First-principles data

Formula & System & Method & Remark & Result \\
\hline
V_Si–H complex near the interface of Si$_{4}$O$_{5}$N$_{2}$ on Si(001) & 1.0 Å into the Si from interface 1 & HISS & one site in one model; a nearby site is lower; a lower state of another sort isn't counted; the defect moves or rebonds away from this site; not checked against measurements & detachment energy of hydrogen as a free atom, with the charge state staying at -1 3.73 eV \\
N on O's site with added H near the interface of amorphous Al2O3 on β-Ga2O3(-201) & 3.3 Å into the β-Ga2O3 from interface 1 & DFT (r2SCAN) & one site in one model; not checked against measurements & detachment energy of hydrogen as a free atom, with the charge state staying at +2 3.59 eV; detachment energy of hydrogen as a free atom, with the charge state staying at 0 4.49 eV; binding energy (positive if bound) relative to a free H atom (Fermi level at mid-gap of β-Ga2O3) 4.49 eV; binding energy (positive if bound) relative to a free H atom (Fermi level at the CBM of β-Ga2O3) 3.41 eV \\
O-deficient site (V_O) with added H close to the a-Al$_{2}$O$_{3}$/a-InGaZnO$_{4}$ interface & 2.0 Å into the amorphous Al2O3 from interface 1 & HISS & one site in one model; the defect moves or rebonds away from this site; a lower structure may be missing; the passivant doesn't stay bonded at the defect; includes a wider rearrangement of the stack; its depth differs with its charge; not checked against measurements & energy gain on capture of a free H atom (positive if bound), Fermi level at the a-InGaZnO$_{4}$ valence band maximum 6.18 eV; binding energy with respect to atomic H (positive = exothermic binding) at E$_{F}$ = E$_{V}$ + E$_{g}$/2 of amorphous InGaZnO$_{4}$ 4.40 eV; energy gain on capture of a free H atom (positive if bound), Fermi level at the a-InGaZnO$_{4}$ conduction band minimum 2.62 eV \\
H-decorated V_N near the interface between Si$_{3}$N$_{4}$ and the polar Al$_{0.25}$Ga$_{0.75}$N surfaces & 1.2 Å into the amorphous Si3N4 from interface 1, the metal face, (0001), of Al0.25Ga0.75N against Si3N4 & DFT (r2SCAN) & one site in one model; the passivant doesn't stay bonded at the defect; its depth differs with its charge; not checked against measurements & detachment energy of hydrogen as a free atom, with the charge state staying at +3 3.06 eV; detachment energy of hydrogen as a free atom, with the charge state staying at +2 3.85 eV; H BE w.r.t. isolated atom (Fermi level at Al$_{0.25}$Ga$_{0.75}$N VB maximum, positive = bound) 3.21 eV; energy gain on capture of a neutral H atom from vacuum (Fermi level at the centre of the Al$_{0.25}$Ga$_{0.75}$N gap, positive if exothermic) 2.55 eV \\
phosphorus substituting for silicon with added hydrogen close to the interface between Si$_{3}$N$_{4}$ and Si(001) & 9.3 Å into the Si from interface 1 & hybrid DFT (HSE06) & one site in one model; the passivant doesn't stay bonded at the defect; its depth differs with its charge; not checked against measurements & binding energy relative to an isolated H atom with the Fermi level at Si midgap (positive = bound) 1.05 eV; hydrogen binding energy referenced to the free atom for a Fermi level at the silicon conduction band edge (positive when bound) 1.61 eV \\
SiO$_{2}$/Si$_{0.5}$Ge$_{0.5}$(001) interface with the Si$_{0.5}$Ge$_{0.5}$ strained to Si & Si dangling bond (backed by two Si and one Ge, a centre of the Pb family) with added H near the interface, 0.9 Å into the Si0.5Ge0.5 from interface 1 & HISS & one site in one model; a lower structure may be missing; the same calculation in HSE06 missed its lab check & detachment energy of hydrogen as a free atom, with the charge state staying at 0 3.49 eV; H BE w.r.t. isolated atom (Fermi level at Si$_{0.5}$Ge$_{0.5}$ VB maximum, positive = bound) 3.49 eV; energy gain on capture of a neutral H atom from vacuum (Fermi level at the centre of the Si$_{0.5}$Ge$_{0.5}$ gap, positive if exothermic) 3.49 eV; binding energy relative to an isolated H atom with the Fermi level at the conduction band minimum of Si$_{0.5}$Ge$_{0.5}$ (positive = bound) 3.13 eV \\
a Si dangling bond (backed by three Si) with added H near the interface of HfSiO4 on Si(001) & 0.7 Å into the Si from interface 1, the upper (001) face of Si against HfSiO4 & hybrid DFT (HSE06) & one site in one model; a lower structure may be missing; this method missed its lab check & detachment energy of hydrogen as a free atom, with the charge state staying at 0 3.42 eV; energy required to remove H as a free atom with E$_{F}$ at the top of the Si valence band 3.31 eV; binding energy relative to an isolated H atom with the Fermi level at Si midgap (positive = bound) 3.42 eV; hydrogen binding energy referenced to the free atom for a Fermi level at the silicon conduction band edge (positive when bound) 3.22 eV \\
V_N + H near the Al$_{2}$SiO$_{5}$/GaN(0001) interface & 0.8 Å into the GaN from interface 2, the N face, (000-1), of GaN against Al2SiO5 & DFT (r2SCAN) & one site in one model; its depth differs with its charge; not checked against measurements & detachment energy of hydrogen as a free atom, with the charge state staying at -1 2.80 eV \\
substitutional carbon (C_O) with additional hydrogen near the a-HfO$_{2}$/a-In$_{3}$GaZn$_{2}$O$_{8}$ heterointerface & 0.5 Å into the amorphous In3GaZn2O8 from interface 1 & hybrid DFT (HSE06) & one site in one model; the defect moves or rebonds away from this site; the passivant doesn't stay bonded at the defect; not checked against measurements & energy gain on capture of a free H atom (positive if bound), Fermi level at the a-In$_{3}$GaZn$_{2}$O$_{8}$ valence band maximum 4.56 eV; binding energy with respect to atomic H (positive = exothermic binding) at E$_{F}$ = E$_{V}$ + E$_{g}$/2 of amorphous In$_{3}$GaZn$_{2}$O$_{8}$ 3.43 eV; energy gain on capture of a free H atom (positive if bound), Fermi level at the a-In$_{3}$GaZn$_{2}$O$_{8}$ conduction band minimum 2.30 eV \\
V_O + H near the Al$_{2}$O$_{3}$/GaN(0001) interface & 2.7 Å into the amorphous Al2O3 from interface 1, the Ga face, (0001), of GaN against Al2O3 & HISS & one site in one model; includes a wider rearrangement of the stack; a lower structure may be missing; the passivant doesn't stay bonded at the defect; its depth differs with its charge; not checked against measurements & H BE w.r.t. isolated atom (Fermi level at GaN VB maximum, positive = bound) 3.81 eV; energy gain on capture of a neutral H atom from vacuum (Fermi level at the centre of the GaN gap, positive if exothermic) 1.78 eV \\
nitrogen dangling bond with three Ga neighbours plus an added H atom, near the interface of a HfO$_{2}$ on GaN(0001) stack & 1.3 Å into the GaN from interface 2, the N face, (000-1), of GaN against HfO2 & DFT (r2SCAN) & one site in one model; a lower structure may be missing; not checked against measurements & detachment energy of hydrogen as a free atom, with the charge state staying at 0 4.54 eV; H BE w.r.t. isolated atom (Fermi level at GaN VB maximum, positive = bound) 4.54 eV; energy gain on capture of a neutral H atom from vacuum (Fermi level at the centre of the GaN gap, positive if exothermic) 3.98 eV; binding energy relative to an isolated H atom with the Fermi level at the conduction band minimum of GaN (positive = bound) 2.80 eV \\
Si dangling bond (backed by two Si and one Ge) with added H near the interface of nitrided SiO2 on Si0.75Ge0.25(110) strained to Si & 1.0 Å into the Si0.75Ge0.25 from interface 2 & HISS & one site in one model; a lower structure may be missing; the same calculation in HSE06 missed its lab check & detachment energy of hydrogen as a free atom, with the charge state staying at 0 3.49 eV; H BE w.r.t. isolated atom (Fermi level at Si$_{0.75}$Ge$_{0.25}$ VB maximum, positive = bound) 3.49 eV; energy gain on capture of a neutral H atom from vacuum (Fermi level at the centre of the Si$_{0.75}$Ge$_{0.25}$ gap, positive if exothermic) 3.49 eV; binding energy relative to an isolated H atom with the Fermi level at the conduction band minimum of Si$_{0.75}$Ge$_{0.25}$ (positive = bound) 3.30 eV \\
substitutional nitrogen (N_O) with additional hydrogen near the a-Al$_{2}$O$_{3}$/a-In$_{3}$GaZn$_{2}$O$_{8}$ heterointerface & 0.1 Å into the amorphous In3GaZn2O8 from interface 1 & DFT (r2SCAN) & one site in one model; includes a wider rearrangement of the stack; its depth differs with its charge; the passivant doesn't stay bonded at the defect; not checked against measurements & detachment energy of hydrogen as a free atom, with the charge state staying at +5 3.94 eV; energy gain on capture of a free H atom (positive if bound), Fermi level at the a-In$_{3}$GaZn$_{2}$O$_{8}$ valence band maximum 3.94 eV \\